Within r²SCAN, the Ge19Sr4Zn4(211) surface (space group I-43m) (remark: may be polar) is found to have a surface energy of 0.9 J m-2.
Within r²SCAN, Ca16Cu31O64Sm (space group P-1) (remark: 4f levels left out) is found to have a calculated E_gap of 0.8 eV.